[r2SCAN+rVV10] monoclinic AlH2P3O10·2H2O (#13): nearest neighbours (H–O) = 0.97 Å, nearest neighbours (P–O) = 1.49 Å, nearest neighbours (Al–O) = 1.86 Å
[DFT-r2SCAN] orthorhombic LaRhBi (#62): nearest neighbours (Rh–Bi) = 2.78 Å, nearest neighbours (La–Rh) = 3.03 Å
[DFT-r2SCAN] monoclinic CsLiCd3O4 (#8): nearest neighbours (Li–O) = 1.95 Å, nearest neighbours (Cd–O) = 2.16 Å, nearest neighbours (Cs–O) = 3.07 Å
[DFT-r2SCAN] tetragonal Rh4Zn2GaSi (#123): nearest neighbours (Rh–Si) = 2.54 Å, nearest neighbours (Rh–Zn) = 2.54 Å, nearest neighbours (Rh–Ga) = 2.60 Å
[r2SCAN+rVV10] triclinic C4H14F2N2O10P2U2 (#2): nearest neighbours (N–H) = 1.03 Å, nearest neighbours (H–C) = 1.09 Å, nearest neighbours (H–P) = 1.40 Å, nearest neighbours (P–O) = 1.52 Å, nearest neighbours (U–O) = 1.78 Å, nearest neighbours (H–F) = 1.86 Å
[r2SCAN+U] monoclinic Rb2UCl4F2 (#12): nearest neighbours (U–F) = 2.09 Å, nearest neighbours (U–Cl) = 2.69 Å, nearest neighbours (Rb–F) = 2.91 Å
[DFT-r2SCAN] tetragonal ZrPdAu (#107): nearest neighbours (Pd–Au) = 2.85 Å, nearest neighbours (Zr–Pd) = 2.85 Å
[r2SCAN+rVV10] C13H14FIN2 (P-1): nearest neighbours (C–H) = 1.08 Å, nearest neighbours (C–N) = 1.34 Å, nearest neighbours (C–F) = 1.36 Å, nearest neighbours (C–C) = 1.38 Å, nearest neighbours (C–I) = 2.12 Å
[DFT-r2SCAN] Ti3Co5P4 (Pm): nearest neighbours (Co–P) = 2.19 Å, nearest neighbours (Ti–P) = 2.47 Å
[DFT-r2SCAN] tetragonal FePdPt4 (#123): nearest neighbours (Fe–Pt) = 2.66 Å, nearest neighbours (Pd–Pd) = 2.74 Å, nearest neighbours (Pt–Pt) = 2.74 Å
[DFT-r2SCAN] Sc2AuSn (P21/m): nearest neighbours (Sc–Au) = 2.81 Å, nearest neighbours (Au–Sn) = 2.88 Å
[r2SCAN+rVV10] monoclinic C15H20O3 (#4): nearest neighbours (C–H) = 1.09 Å, nearest neighbours (C–O) = 1.21 Å, nearest neighbours (C–C) = 1.34 Å
[DFT-r2SCAN] tetragonal Na3CuO3 (#136): nearest neighbours (Cu–O) = 1.82 Å, nearest neighbours (Na–O) = 2.22 Å
[DFT-r2SCAN] tetragonal LaAcCuO4 (#107): nearest neighbours (Cu–O) = 1.91 Å, nearest neighbours (La–O) = 2.37 Å, nearest neighbours (Ac–O) = 2.45 Å
[DFT-r2SCAN] hexagonal Sc6ZnAs2 (#189): nearest neighbours (Sc–Zn) = 2.71 Å, nearest neighbours (Sc–As) = 2.79 Å
[r2SCAN+U] tetragonal Ba2LaFe3O8 (#123): nearest neighbours (Fe–O) = 1.83 Å, nearest neighbours (La–O) = 2.51 Å, nearest neighbours (Ba–O) = 2.75 Å